Simulation summary

amorphous SiO2 with 4.1 × 10¹⁴ F atoms/cm², etch step (*O)SiF3 + HF(g) + HF(g) → *OH + HF(g) + SiF4(g) (HF breaking the last Si-O back bond, with a second HF as the proton's relay; once the site has reacted with 1 HF), reacting Si initially has nearest neighbors F at 1.56, 1.57 and 1.57 Å and O at 1.61 Å and loses its bond to the one at 1.61 Å, 1.45 nm² cell
functional: r2SCAN+rVV10
remark: one patch of a glass that a learned potential made; one site of one small amorphous model; the surface is metastable, as it has a lower form
Si-F distance at the transition state (a bond that the reaction forms): 1.84 Å
F-H distance at the transition state (a bond that the reaction forms): 1.13 Å
O-H distance at the transition state (a bond that the reaction forms): 1.21 Å
F-H distance at the transition state (a bond that the reaction breaks, shorter of two): 1.14 Å
F-H distance at the transition state (a bond that the reaction breaks, longer of two): 1.16 Å
silicon–oxygen separation in the transition state for the bond that breaks: 1.74 Å